Compound, Case, Functional, Remark, Energy with respect to surface-adsorbed H [eV]
interstitial hydrogen just below the aluminum-terminated (100) surface of NiAl, "adsorbate density 10.6 H nm⁻² (7/cell), lowest-energy position of the weakest-bound atom for depths from 2.15 to 4.3 Å, remaining adsorbates on the surface", rev-vdW-DF2, this method missed its lab check on pure metals, 0.87
interstitial H in the subsurface of Ni/Si-terminated NiSi(010), "axes b < a < c, weakest-bound H of an adlayer of 10.4 atoms/nm² (6 per cell) moved below the surface to its most stable site 2.15 to 4.3 Å deep, other H atoms left on the surface", RPBE on rescaled rev-vdW-DF2 geometries, the same calculation in rev-vdW-DF2 missed its lab check on pure metals, 0.94